α-cristobalite SiO2(101) at 4.9 NH2/nm², etch step (*O)2SiF2 + HF(g) → (*O)SiF3 + *OH (HF breaking the Si-O back bond, with a neighbouring group of the surface as the proton's relay; once the site has reacted with 1 HF), 1.63 nm² cell by r2SCAN+rVV10 (remark: this method missed its lab check on barriers; the surface is metastable, as it has a lower form) → activation barrier (from the adsorbed state) 0.68 eV, transition-state energy (relative to the separated reactants) 0.01 eV, reverse barrier 0.51 eV